{"compound": "Sn2SrP2", "space_group": "P-3m1, #164", "method": "r²SCAN+rVV10", "reflectance at 450 nm [%]": 45, "reflectance at 550 nm [%]": 39, "reflectance at 633 nm [%]": 38, "reflectance at 650 nm [%]": 38}
{"compound": "AuPd15Mn4", "space_group": "P4/mmm, #123", "method": "r2SCAN meta-GGA", "shortest Mn–Pd distance [Å]": 2.74, "nearest-neighbour Pd–Pd distance [Å]": 2.75, "shortest Pd–Au distance [Å]": 2.77}
{"compound": "PtS2", "space_group": "P63mc, #186", "method": "r²SCAN+rVV10", "effective mass of conduction electrons within the a–b plane [m_0]": 0.33, "m_e* along c [m_0]": 0.41}
{"compound": "CoY4Se2S", "space_group": "P2/m, #10", "method": "r2SCAN meta-GGA", "(ρλ)_max (worst transport axis) [×10⁻¹⁶ Ω m²]": 994}